Q: What does r2SCAN give for Co3Ni2Si10 in Immm (+2% biaxial strain in the (001) plane)?
A: The density of electronic states g(E) within roughly 0.4 eV on either side of the Fermi level is 0.210 states/eV per atom, the strain energy per atom is 10.29 meV/atom and the mean biaxial stress (tension positive) is 6.457 GPa.

Q: What does PBE give for ordered NiGe0.125Si0.875 in Pm (+3% uniaxial strain along [100]) (remark: doubtful)?
A: The strain energy per atom is 2.946 meV/atom.

Q: What does r2SCAN give for ordered Ga0.5Al0.5P0.25As0.75 in P-4m2 (+0.5% biaxial strain in the (001) plane)?
A: The low-frequency dielectric constant is 11.5.

Task: estimate the PBE result for RuNi2Cd in Fm-3m.
Answer: heat of formation 0.29 eV per atom

Task: estimate the PBEsol result for SnCd3Se2Te2 in C2/m (-1% biaxial strain in the (001) plane).
Answer: volume 25.2 A^3/atom

Q: What does HSE06 give for NaCu3O2 in R-3m?
A: The theoretical energy band gap is 2.72 eV.

Task: estimate the GFN1-xTB (tight binding) result for WSSe in P-3m1 (-0.75% uniaxial strain along [11-20]).
Answer: volume 17.8 A^3/atom

Q: What does PBEsol give for Ga6Se7 in P21/m?
A: The theoretical energy band gap is 0.59 eV.